formula  space group  system  theory  remark  result
amorphous phase of In-Ga-Zn-O with 2:1:2 cation stoichiometry  -  O atom (bonded to 2 In and 1 Ga; to 3 In and 1 Ga without the defect; 2.14 Å from the defect) at an O vacancy (charge +2; the missing O was bonded to 1 Ga and 3 Zn; nearest metals Ga at 2.1 Å, Zn at 2.2 Å, Zn at 2.3 Å, Zn at 2.7 Å and Zn at 3.2 Å)  HSE06 on r²SCAN geometries  such values missed their lab check; a learned potential made the glass; includes a lasting rearrangement of the glass; the sign means little, as η is near 1  C_Q(¹⁷O) -4.68 MHz
W/TaN/W trilayer of bcc W(110) and Ta-terminated rock-salt TaN(111), 11 atomic planes thick  -  bottom-to-top order, 6:5:6 commensurate interface supercell (surface cells per layer), max. strain 1.3%, layer-to-layer twist of close-packed rows 19°, then 19°  PBEsol  the same calculation in r2SCAN missed its lab check; an idealized interface  work of adhesion W$_{ad}$ of the interface between TaN and the top W layer 5.67 J/m^2
reaction Ti(N(CH3)2)2Cl2* → Ti(CH3NCH2)(N(CH3)2)Cl2* + H* on N/Ti-terminated TiN(100)  -  -  r²SCAN+rVV10//rev-vdW-DF2  the same calculation in rev-vdW-DF2 missed its lab check; the barrier may be too low, as DFT didn't follow the whole path  forward activation barrier from the adsorbed reactant 1.84 eV; E$_{TS}$ − E(gas-phase reactant) -2.09 eV
Ruddlesden-Popper Sr3Ti2O7 with 2 La for Sr and 2 Na for Sr in 2 formula units  -  lowest arrangement found, stress-free, space group Cc  r²SCAN+rVV10  not checked against measurements  effective CN of La atoms 10.3; largest lanthanum shift from the ideal position 0.12 Å; mean bond distance around Sr 2.611 Å; minimum Sr bond distance d$_{min}$ 2.392 Å; effective CN of Sr atoms 7.5; largest strontium shift from the ideal position 0.14 Å
wurtzite GaN doped with 8.33% La on the cation sites  -  (0001) film, equibiaxial strain -1%, one SQS realization, cell contents Ga$_{44}$La$_{4}$N$_{48}$  LDA  the same calculation in r2SCAN+rVV10 missed its lab check  high-frequency relative permittivity ε$_{∞}$ perpendicular to c 6.11; ε$_{∞}$,∥ 6.33
BHCl$_{2}$ on the (110) surface of tungsten  -  -  detailed balance with unit sticking on rev-vdW-DF2  this method missed its lab check on binding energies  log10 of the desorption rate constant in s⁻¹ at 200 °C -8.4; log10 of the desorption rate constant in s⁻¹ at 300 °C -4.0; log10 of the desorption rate constant in s⁻¹ at 400 °C -0.9
CH$_{2}$CO on the (0001) surface of cobalt  -  -  detailed balance with unit sticking on r²SCAN+rVV10//rev-vdW-DF2  the same calculation in rev-vdW-DF2 missed its lab check on binding energies  log10 of the desorption rate constant in s⁻¹ at 200 °C 2.4; log10 of the desorption rate constant in s⁻¹ at 300 °C 5.0; log10 of the desorption rate constant in s⁻¹ at 400 °C 6.8
gaseous Ir(N(CH3)2)F5  -  -  PBE0-D3(BJ)//ωB97X-D3(BJ)  spin-contaminated; strong spin-orbit coupling is left out  energy of the quartet relative to the doublet 22.5 kJ/mol
Mo(cyclo[CCHCHCHCH])(CH2CHCH2)(CO)2 adsorbed on Mo(110)  -  -  optB88-vdW//rev-vdW-DF2  the same calculation in rev-vdW-DF2 missed its lab check  formation energy ΔE$_{f}$ with respect to solid molybdenum and gaseous CH$_{4}$, H$_{2}$O and H$_{2}$ 7.34 eV
reaction 1/2 [RhCl(PF3)2]2(g) + 1/3 NH3(g) → Rh(s) + 2 PF3(g) + 1/6 N2(g) + HCl(g)  -  -  optB88-vdW//rev-vdW-DF2  this method missed its lab check, putting depositions too far uphill  electronic reaction energy ΔE$_{r}$ 1.39 eV; free energy change of the reaction at 200 °C, 1 bar of each gas -0.58 eV; free energy change of the reaction at 300 °C, 1 bar of each gas -0.93 eV; free energy change of the reaction at 400 °C, 1 bar of each gas -1.28 eV
monoclinic hafnium oxide  P2$_{1}$/c  Ru at an interstitial site (Ru$_{\mathrm{i}}$), total spin moment of 2 μB in the +4 charge state and 1 μB in the +3 charge state  r²SCAN  an unsure charge correction; the host also self-traps holes; such barriers missed their lab check, and real ones can be far lower  classical barrier for hole capture at charge state +3 (configuration-coordinate diagram) 0.06 eV; activation barrier for capture of a hole at charge +3, Marcus model 0.06 eV
amorphous In-Ga-Zn oxide (In:Ga:Zn = 1:1:2)  -  O atom (bonded to 3 In and 1 Zn; 2.73 Å from the defect) at an O vacancy holding one H (charge -1; as H on metal; the missing O was bonded to 3 In and 1 Zn; nearest metals Zn at 1.9 Å, In at 2.2 Å, In at 2.6 Å, In at 3.1 Å and Zn at 3.7 Å)  r²SCAN  not checked against measurements; a learned potential made the glass; metals trap two of the electrons, and in HSE06 such forms are almost never as stable as charge +1; includes a lasting rearrangement of the glass; without the cell's charged background, about 0.2 eV higher per unit of positive charge; with the core hole its sign may differ  initial-state ΔBE(O 1s) vs. the O mean in the defect-free film 0.01 eV; defect-induced initial-state shift in the O 1s binding energy of the same atom 0.21 eV
(21$\bar{3}$0)-plane 180° domain wall of wz-MgSe  -  IDB* wall with one kink per 2.5 unit cells, moving by kink propagation, +3% biaxial strain in the basal plane  r²SCAN+rVV10  this method missed its lab check  expansion perpendicular to the domain wall 7 pm
amorphous In-Ga mixed oxide with a molar In-to-Ga ratio of 3:1  -  O atom (bonded to 4 In; 3.77 Å from the defect) at interstitial H (charge +1; as a hydroxyl; nearest metals In at 2.4 Å, Ga at 2.7 Å, In at 2.7 Å, In at 2.8 Å and In at 2.9 Å)  HSE06 on r²SCAN geometries  such values missed their lab check; a learned potential made the glass  C_Q(¹⁷O) 1.65 MHz
adsorbate-free Ru(0001) surface  -  ordered monolayer of the alcohol C4H10O (R-OH → RO* + ½ H2, R = butyl), surface density 5.29 molecules per nm², 1 in each cell  rev-vdW-DF2  not checked against measurements  reaction energy per molecule relative to the uncoated surface and gas-phase molecules (negative = favorable) -1.00 eV; energy change per unit area on reaction of the gas with the uncoated surface (negative if energy is released) -5.3 eV/nm²; surface work function prior to functionalisation 5.33 eV
HfCl$_{4}$ adsorbed on F-terminated Si(100)-(2×1) with one F per dimer atom  -  undissociated, 0.85 molecules/nm²  CCSD(T)-corrected RPA+rSE//r²SCAN+rVV10  not checked against measurements; at best metastable, as a reacted form is lower in r2SCAN+rVV10  E$_{slab}$+ads − E$_{slab}$ − E$_{ads}$,free -0.64 eV
gaseous TaCl2Br3  -  name: tribromodichlorotantalum  B2GP-PLYP-D3(BJ)//ωB97X-D3(BJ)  not checked against measurements  vertical ionization energy 10.22 eV; AIE (cation rearranges) 9.37 eV; EA (vertical) 2.32 eV; adiabatic electron affinity (AEA) 2.55 eV; vertical detachment energy of the anion 2.72 eV
interstitial C at the coincidence interface of Pnma NiSi(010) with two sheets of graphene  -  one solute atom per 1.13 nm², matched at 4:21 surface cells, rotated by 12.6°, graphene strained by 2.4% and 1%  rev-vdW-DF2  the same calculation in r2SCAN missed its lab check; an idealized interface, with no sites tried inside the graphene  Rice-Wang work-of-separation change ΔW$_{sep}$ per segregated atom ending up on the exposed graphene (positive if strengthening) 5.46 eV
the aqueous cleavage of the Si-N bond of SiH-NH at a corner of the cage Si4(NH)6, whose other corners bear H (a cluster model of silicon nitride) by F⁻  -  3 further explicit waters, etchant at 1 mol/L, associative path  PBE0-D3(BJ)/SMD//B3LYP-D4  this method missed its lab check; ωB97M-V's Si-N barriers are far below those from measured etch rates  largest free energy barrier at 25 °C measured from the reactants or any preceding minimum 51.4 kJ/mol; base-10 logarithm of the per-bond Eyring rate in s⁻¹ at 25 °C and an etchant concentration of 1 mol L⁻¹ 3.8
α-quartz silica  -  Ga-H pair (Ga$_{\mathrm{Si}}$–H$_{\mathrm{i}}$), charge -1, spin 1/2, about C1 symmetry, nucleus: O with 1 Si at 1.59 Å, 1 H at 1.66 Å and 1 Ga at 1.93 Å, 1.93 Å from the atom with the most spin  DD-PBE0 on HSE06 geometries  this charge is never the stable one; the sign means little, as η is near 1  ¹⁷O quadrupole coupling constant 3.49 MHz
amorphous HfO2 on monolayer MoS2  -  O atom (bonded to 2 Hf at 1.89 to 2.07 Å with an angle of 144°; 0.0 Å from the defect's centre; 2.0 Å into the amorphous HfO2 from the interface) at an O dangling bond (backed by one Hf) (charge -1; 2.0 Å into the amorphous HfO2 from the interface) in a stack  HSE06 on HSE06+D3(BJ) geometries  one small model of the interface  ground-state intrinsic atomic orbital charge q$_{IAO}$ of O -0.73 e
2H-aluminum nitride  -  B-Si pair (B$_{\mathrm{Al}}$–Si$_{\mathrm{Al}}$), most stable configuration of each charge state  r²SCAN  not checked against measurements  (+1/0) level relative to the valence band maximum 4.32 eV; pressure coefficient of the (+1/0) transition level relative to the valence band maximum 17 meV/GPa; rate of change with pressure of E$_{C}$ − E$_{T}$ for the (+1/0) level 25 meV/GPa
amorphous phase of In-Ga-Zn-O with 3:1:1 cation stoichiometry  -  O atom (bonded to 3 In; 2.88 Å from the defect) at interstitial H (charge +1; as a hydroxyl; nearest metals Zn at 2.4 Å, In at 2.6 Å, Ga at 2.7 Å, In at 3.1 Å and In at 3.1 Å)  HSE06 on r²SCAN geometries  such values missed their lab check; a learned potential made the glass  C_Q(¹⁷O) 5.12 MHz
non-polar orthorhombic (Pbcn) HfO2 with Al on 12.5% of the cation sites and compensating vacancies on 3.12% of the O sites, with the dopants filling adjacent cation planes in turn, normal to the polar phase's b axis  -  stress-free, Hf28Al4O62 cell  r²SCAN  not checked against measurements  energy referenced to the polar Pca21 structure 26.4 meV per formula unit
LiNbO3  R3c  LiNbO3-type structure, in tension along [0001], other stresses relaxed  r²SCAN  not checked against measurements; approximate; only a few wavevectors were tested  Cauchy stress at the first lattice instability (elastic type) 20.2 GPa; nominal tensile strain at the onset of instability 11.6 %
wurtzite AlN with 16.7% Ca and 16.7% Ti on the cation sublattice  -  (0001) layer biaxially strained by -1%, one quasi-random Al$_{32}$Ca$_{8}$Ti$_{8}$N$_{48}$ structure, one polar domain  r²SCAN+rVV10  not checked against measurements  piezoelectric coefficient e$_{33}$ 1.30 C m⁻²; piezoelectric coefficient e$_{31}$ -0.66 C m⁻²; piezoelectric coefficient e$_{15}$ -0.36 C m⁻²; effective thin-film piezoelectric coefficient e$_{31}$,f -1.25 C m⁻²
corundum (alumina)  -  Se replacing O (Se$_{\mathrm{O}}$), total spin moment of 0 μB in the +2 charge state and 1 μB in the +1 charge state  DD-r²SCAN  one charge is never the lowest (negative U); a lower electronic state was found; one vibration describes it poorly; such values missed their lab check  electron–phonon coupling strength (Huang–Rhys factor) in charge state +2, from the geometry of charge state +1 60; ħω_eff, charge state q = +2, along the +2/+1 configuration coordinate 38 meV; electron–phonon coupling strength (Huang–Rhys factor) in charge state +1, from the geometry of charge state +2 96; ħω_eff, charge state q = +1, along the +2/+1 configuration coordinate 27 meV; emission bandwidth at 0 K for electron capture by a center of charge +2 0.70 eV
SiI$_{2}$CH$_{2}$CHCH$_{2}$* decomposition to CH$_{2}$CHCH$_{2}$* + SiI$_{2}$* on an Si-terminated MnP-type RhSi(011) slab with axes labelled so that b < a < c  -  -  rev-vdW-DF2  the barrier may be far too high, as the path may not begin at the reactant's lowest pose  transition-state C–Si bond length for the bond being broken 2.69 Å; modulus of the imaginary harmonic frequency of the transition structure on a rigid slab 79 cm^-1; net Bader charge of the adsorbate at the transition state -0.18 e; zero-point energy contribution to the forward activation barrier -0.01 eV
amorphous phase of In-Ga-Zn-O with 1:3:6 cation stoichiometry  -  O atom (bonded to 1 In, 1 Ga and 2 Zn at 1.87 to 2.47 Å), quenched sample no. 1, free of defects  r²SCAN with semicore states  such values missed their lab check; a learned potential made the glass; the sign means little, as η is near 1  C_Q(¹⁷O) 2.99 MHz
wurtzite Al$_{0.67}$Sc$_{0.33}$N with C and O substituting for 2.08% and 2.08% of the anions, respectively  -  0 GPa, Al$_{32}$Sc$_{16}$CN$_{46}$O quasirandom supercell, single configuration  r²SCAN+rVV10  this method missed its lab check  piezoelectric coupling coefficient k$_{t}$^2 20.3 %
2H-molybdenum disulfide  -  Ge replacing Mo (Ge$_{\mathrm{Mo}}$)  DD-RSH-CAM  -  most positive thermodynamically stable charge state 0.00 e; minimum stable charge q$_{min}$ -2 e
amorphous In-Zn mixed oxide with a molar In-to-Zn ratio of 1:1  -  Zn atom (bonded to 4 O; to 5 O without the defect; 2.28 Å from the defect) at interstitial H (charge +1; as a hydroxyl; nearest metals Zn at 2.3 Å, Zn at 2.5 Å, In at 2.6 Å, Zn at 2.9 Å and In at 2.9 Å)  HSE06 on r²SCAN geometries  such values missed their lab check; a learned potential made the glass  C_Q(⁶⁷Zn) -15.9 MHz